DFT results

RPA@r2SCAN predicts that delafossite CoO2Pt has a formation energy from the elements of -0.92 eV per atom.

HSE06 predicts that Au3GaSe2Te2 (space group Cm) (periodic 2/2 multilayer) (remark: doubtful: it includes the strain energy of another functional's geometry) has a formation energy from the elements of -0.13 eV per atom.

HSE06 predicts that CsRbAgCuTe2 (space group P3m1) (1 + 1 superlattice) has a formation energy from the elements of -0.74 eV per atom.

r²SCAN gives CoNiSc2Zn2 (space group Pmma) (periodic 1/1 multilayer) a formation energy from the elements of -0.34 eV per atom.

GGA-PBEsol gives AgCuGaSc (space group F-43m) a formation energy from the elements of -0.34 eV per atom.

r²SCAN predicts that GdGeSiZn2 (space group P4/mmm) (periodic 1/1 multilayer) (remark: doubtful: it includes the strain energy of another functional's geometry) has a formation energy from the elements of -0.38 eV per atom.

MACE-MPA-0 (machine-learned potential) predicts that lanthanum lutetium oxide (LaLuO3) (space group P2/c) (periodic 2/2 multilayer) has a formation energy from the elements of -3.66 eV per atom.

BLYP gives Ba2CuPtSb2 (space group P-6m2) (remark: doubtful: it includes the strain energy of another functional's geometry) a formation energy from the elements of -0.89 eV per atom.

LDA gives Fe6GeSi (space group P-4m2) (periodic 2/2 multilayer) a formation energy from the elements of -0.22 eV per atom.

r²SCAN predicts that Ca2MoO8W (space group I-4) (periodic 1/1 multilayer) has a formation energy from the elements of -2.83 eV per atom.

PET-OMAD-S (machine-learned potential) predicts that Sr3Pb3N2Bi2 (space group P-3m1) (2 + 2 superlattice) has a formation energy from the elements of -0.38 eV per atom.

HSE06 predicts that Ag2AlGaS4 (space group P3m1) (2 + 2 superlattice) has a formation energy from the elements of -0.66 eV per atom.